Simulation summary

Task: estimate the PBEsol ΔSCF on r2SCAN geometries result for a Hf atom (bonded to 5 O at 2.01 to 2.27 Å and 1 Al at 3.02 Å; 2.6 Å into the amorphous HfO2 from the electrode's outer plane) in a stack of amorphous HfO₂ film with Ti₃AlC(001) top and bottom electrodes (remark: atoms' shifts narrowly missed their lab check; one small model of the interface; the stack's own moments are left out; a final state screened by an electron from the metal, up to 1 eV under the poorly screened one; the oxide's binding energies are probably too high).
Answer: Hf 4f BE shift vs. HfF₄(g) (solid from EF, gas from E_vac) -8.69 eV

Q: What does r2SCAN+rVV10 give for NH adsorbed on bare C54-TiSi2(001) (coverage 0.64 per nm², intact) (remark: the thin slab distorts; the surface is metastable, as it has a lower form)?
A: The surface preparation energy (distortion to the adsorption geometry) is 0.18 eV, the distortion energy of the adsorbate, E_dist,ads is 0.02 eV, the interaction energy of the deformed adsorbate and surface is -5.79 eV, the dispersion component of the adsorption energy from the nonlocal correlation functional is -0.13 eV, the change in zero-point energy upon adsorption is 0.19 eV and the highest harmonic wavenumber of the adsorbate is 3484 cm-1.

Q: What does ωB97M-V/SMD//B3LYP-D4 give for the hydrolysis of the Si–H bond of Si(OH)₂F-H in water (pure water, 3 explicit water molecules added, via the associative pathway) (remark: this method missed its lab check)?
A: The Gibbs energy change ΔG for forming the prereaction complex from the separated reactants at 25 °C is 10.1 kJ/mol, the ΔG(separated reactants → TS1) for Si-O formation with 2 H transfers at 25 °C is 67.2 kJ/mol, the Gibbs free energy of the intermediate (adduct) relative to the separated reactants at 25 °C is 61.6 kJ/mol, the free energy of the second transition state (Si–H bond breaking and hydrogen transfer) with respect to the isolated reactants at 25 °C is 85.8 kJ/mol and the G(product complex) − G(separated reactants) at 25 °C is -69.8 kJ/mol.

Q: What does r2SCAN+rVV10 give for the added Al atom (originally bonded to 5 F) carrying 3 hfac (the surface has 3 F fewer) on α-AlF₃(011̄2) with an added AlF₃ monomer (lateral cell area of 1.92 nm²) (remark: a state may be metastable)?
A: The QTAIM charge of the Al atom is 2.64 e, the combined Bader charge of the ligands is -2.62 e, the Δz of the Al atom (positive outward) is 0.75 angstrom, the shortest bond length between the Al atom and the surface is 1.79 angstrom and the number of surface bonds retained by the Al atom is 2.

Q: What does a collision-limit estimate on CCSD(T)//PBE0-D3(BJ) with Lindemann falloff give for the gas-phase reaction Al(C2H5)2Br → Al(C2H5)Br + C2H5 (remark: not checked against measurements)?
A: The decadic logarithm of the maximum rate coefficient in s⁻¹ at 300 °C in 100 Pa of N₂ is -8.9.

Task: estimate the DD-PBE0 on r2SCAN geometries result for an interstitial Pb in p-OSG (SiCOH), CH3/Si = 2/3 (in charge state +1, mean value across supercells) (remark: not checked against measurements; the glass is a bond-switching model; a saddle is unconfirmed).
Answer: ΔE‡ for 10 Å migration from the lowest-energy site 0.80 eV

Q: What does r2SCAN on r2SCAN+rVV10 geometries give for a Si atom (in SiH; bonded to H, and to 3 O of the surface) of reacted SiH2I2 (split into SiH (on O), H (on Al) and 2 × I (on Al)) on bare α-Al2O3(0001) (coverage 0.73 per nm²) (remark: other products may be lower)?
A: The ground-state Bader charge of Si is 3.06 e, the atoms-in-molecules (AIM) charge on Si with the core vacancy present and its charge counted is 2.90 e and the adsorbate's uptake of Bader electrons in response to core ionisation (overstates the charge transfer) is 0.52.

Task: estimate the HSE06 + a hydrogenic model with r2SCAN's band mass result for interstitial Mg in wurtzite ZnO [P63mc] (remark: a lower state may be missing; the host's gap may be too narrow; this method missed its lab check).
Answer: E(+1/+2) - E_VBM 2.41 eV, E_CBM - E(+1/+2) 0.13 eV, E(0/+1) - E_VBM 2.51 eV and E_CBM - E(0/+1) 0.03 eV

Q: What does PW6B95-D3(BJ)//ωB97X-D3(BJ) give for the reactant complex of the gas-phase reaction CoCp(CO) + Si(NH2)(OSiH3)3 → CoH(NHSi(OSiH3)3)Cp(CO) (triplet; second reactant: a molecular model of an amino group on oxide; surface modeled: silicon oxynitride) (remark: not checked against measurements)?
A: The ΔH(298 K) relative to separated reactants is -57.1 kJ/mol.

Q: What does r2SCAN ΔSCF on r2SCAN+rVV10 geometries give for a C atom (in C6H16HfN2; bonded to 3 H and C; one of 2 alike) of the adsorbed product of the step O-H* + O-Hf(NEtMe)3* → (O)2Hf(NEtMe)2* + HNEtMe (earlier: Hf(NEtMe)4 binds at O-H and loses NEtMe as HNEtMe) on hydroxylated hexagonal La₂O₃(0001) with a surface OH concentration of 10.0 × 10¹⁴ cm⁻² (adsorbate coverage of 0.83 per nm²) (remark: not checked against measurements; one of several forms of this termination; the surface is metastable, as it has a lower form; the product may have lower forms)?
A: The initial-state part of the C 1s shift (relative to C bonded to 3 H and C in gaseous Hf(NEtMe)4) is -0.68 eV.

Q: What does r2SCAN ΔSCF give for the N–Sn complex (N_O–Sn_In) in bixbyite indium(III) oxide [Ia3̄] (charge 0, on the In site with 6 O at 2.18 Å, atom: In with 1 N at 2.12 Å and 5 O at 2.17 to 2.27 Å, 2.1 Å from the defect) (remark: such values missed their lab check, which had only other elements)?
A: The In 3d XPS chemical shift vs. the equivalent site in the defect-free crystal is -0.31 eV, the In 3d XPS chemical shift vs. the mean of all indium sites in the defect-free crystal is -0.30 eV, the initial-state term of ΔEB(In 3d) (defective minus perfect crystal, same site) is -0.20 eV and the ΔEB(In 3d) due to final-state effects (vs. the same site in the pristine host) is -0.11 eV.

Q: What does optB88-vdW//r2SCAN+rVV10 give for the reaction Si-H* + SiMe3(NMe2) → Si-NMe2* + SiHMe3 (SiMe3(NMe2) = (dimethylamino)trimethylsilane) on NH₂/H-terminated Si(100)-(2×1) (one of each per dimer, all NH₂ on the same side of the dimer row) (lateral cell area: 1.18 nm²) (remark: not checked against measurements)?
A: The reaction energy to the adsorbed products, relative to the separated reactants is -0.41 eV, the reaction energy including product desorption, relative to the separated reactants is -0.02 eV and the byproduct desorption energy, E_des is 0.39 eV.

Q: What does TASK on r2SCAN geometries give for InGaZnO4 (R3m) with Ta on 11.1% of the Ga sites (1.4×10²¹ cm⁻³) (crystal with Ga and Zn in separate layers, periodic array of neutral dopants, at the undoped r2SCAN lattice, no spin-orbit coupling) (remark: not checked against measurements)?
A: The mean energy of the third-lowest Ta d level in the conduction band (above the valence band edge) is 5.24 eV, the bottom of the third-lowest Ta d level in the conduction band (above the valence band edge) is 5.04 eV, the top of the third-lowest Ta d level in the conduction band (above the valence band edge) is 5.45 eV, the filling of the third-lowest Ta d level in the conduction band is 0.0 % and the share on Ta of the third-lowest Ta d level in the conduction band is 55 %.

Q: What does DFT (r2SCAN) give for an O atom (bonded to 1 In and 2 Ga; 2.75 Å from the defect) at interstitial H (charge -1; as a hydroxyl; nearest metals In at 2.5 Å, In at 2.7 Å, Zn at 2.7 Å, In at 2.8 Å and Ga at 3.0 Å) in amorphous InGaZnO_x (In/Ga/Zn molar ratio 2/1/1) (remark: such values missed their lab check; a learned potential made the glass; metals trap two of the electrons, and in HSE06 such forms are almost never as stable as charge +1; includes a lasting rearrangement of the glass)?
A: The NQCC C_Q for ¹⁷O is 6.03 MHz and the quadrupolar asymmetry is 0.23.

Task: estimate the scalar-relativistic LDA result for a free pair of neutral lithium atoms (lowest-energy spin-unrestricted solution found) (remark: unlike r2SCAN's).
Answer: Nα − Nβ at R = 0.5 Å 0.00, Nα − Nβ at R = 0.6 Å 0.00, Nα − Nβ at R = 1.2 Å 0.00 and Nα − Nβ at R = 1.3 Å 0.00

Q: What does HSE06 on r2SCAN geometries give for a Zn atom (bonded to 4 O; 3.42 Å from the defect) at interstitial H (charge +1; as a hydroxyl; nearest metals Zn at 2.5 Å, Ga at 2.6 Å, Zn at 2.6 Å, In at 2.6 Å and In at 2.8 Å) in InGaZnO₄ (amorphous, low density, 4.75 g/cm³) (remark: such values missed their lab check; a learned potential made the glass)?
A: The nuclear quadrupole coupling constant C_Q of ⁶⁷Zn is 28.0 MHz.